Simulation summary

[RPBE ΔSCF on r2SCAN+rVV10 geometries] clean Ta(110) surface, surface Ta atom (bonded to 10 Ta, and to O of the adsorbate; 0.1 Å above the adsorbate-free surface's top heavy atom; one of 3 alike) beside reacted N2O (split into N2 (on Ta) and O (on Ta)), surface coverage 0.81 nm⁻² (remark: other products may be lower): core-level Ta 4f7/2 binding energy (from the Fermi level, calibrated to one measured line) = 22.27 eV, core-level Ta 4f7/2 binding-energy shift (relative to the substrate's own line) = 0.70 eV